- FeAsO3 in R-3, element: Li: r2SCAN+U average binding energy E_b of Li inserted into the lattice voids 2.64 eV, average lithium insertion voltage 2.64 V, volume expansion upon Li insertion 7.5 %, energy of the Li-filled structure relative to competing phases 45 meV atom⁻¹
- Zr3NiP2 in Pnma: r2SCAN heat of formation -1.24 eV/atom
- LaRhO3 in Pnma: derived from HSE06, and from the study of doping limits (r2SCAN, against HSE06's band edges) doping-limit window width 3.05 eV
- YHf2Re6 in Cmcm: r2SCAN bulk modulus B_0 252 GPa